[HSE06] GaN, complex formed by substitutional Mn on the Ga site and substitutional B on the Ga site, charge 0, spin 2, about C1 symmetry, nucleus: Ga with 4 N at 1.95 to 1.96 Å, 3.18 Å from the atom with the most spin (remark: the sign means little, as η is near 1): ⁶⁹Ga quadrupolar coupling constant C_Q = 1.46 MHz, η = 0.90